DFT (r2SCAN) gives tetragonal Sc<sub>3</sub>SiC in #127 an interband ε<sub>2</sub> at 0.5 eV of 1.0, an interband ε<sub>2</sub> at 0.75 eV of 4.1, an interband ε<sub>2</sub> at 1 eV of 9.6, an interband ε<sub>2</sub> at 1.25 eV of 17, an interband ε<sub>2</sub> at 1.5 eV of 20 and an interband ε<sub>2</sub> at 2 eV of 16.
DFT (r2SCAN) predicts that TlCu2TaS4 in Ama2 has a computed bandgap of 2.0 eV.